First-principles data

| Crystal | Space group | System | Method | Remark | Highest Γ-point phonon frequency [1/cm] |
|---|---|---|---|---|---|
| rhombohedral ordered Ga0.5Al0.5Sb | R3m | uniaxial strain ε = -0.75% along [0001] | PBEsol | without LO-TO splitting | 320 |
| orthorhombic SnPbGe2 (tin lead germanide) | Pmm2 | (100)-plane biaxial strain: -1.6% | PBEsol | without LO-TO splitting | 219 |
| antiperovskite Ca3PbO | Pm-3m | at 1 GPa | PBE | without LO-TO splitting | 276 |
| tetragonal ordered Ba0.5Sr0.5PbO3 | P4mm | - | MACE-MPA-0 (machine-learned potential) | without LO-TO splitting | 591 |
| Ga2InN3 | I4/mmm | - | PET-OMat-S (machine-learned potential) | without LO-TO splitting | 597 |
| alpha-GaPO4 | P3121 | - | LDA | without LO-TO splitting | 1166 |
| orthorhombic Nb4Zn3Ga6Si3 (niobium zinc gallium silicide) | Pmm2 | - | PET-OMat-S (machine-learned potential) | without LO-TO splitting | 358 |
| trigonal In3BN4 | P3m1 | - | r2SCAN | without LO-TO splitting | 1179 |